Simulation summary

We ran r2SCAN ΔSCF on r2SCAN+rVV10 geometries on a C atom (bonded to 2 H and C, and to Hf of the surface) of intact adsorbed AlEt3 on fluorinated m-HfO₂(-111) at a coverage of 18.3 F atoms nm⁻² (surface coverage 0.76 nm⁻²) (remark: its lab check passed, but had no case like this; the surface is metastable, as it has a lower form; partly dissociated, with a bond stretched by over 18%; a bond of the surface opens) and found that its core-level C 1s binding energy (from the vacuum level of the adsorbate-free surface, calibrated to one measured line) is 290.26 eV.

When a surface C atom (bonded to 3 H, and to O of the adsorbate; 0.7 Å above the adsorbate-free surface's top heavy atom) beside reacted H2O (split into CH4O (with CH3 from the slab, with no bond to the surface) and H (on O)) on α-cristobalite SiO2(101) with 4.9 OCH3 per nm² (coverage 0.61 per nm²) is calculated with HSE06 ΔSCF on r2SCAN+rVV10 geometries (remark: its lab check passed, but had no case like this; other products may be lower), the core-level C 1s binding energy (from the vacuum level of the adsorbate-free surface, calibrated to one measured line) is 291.27 eV.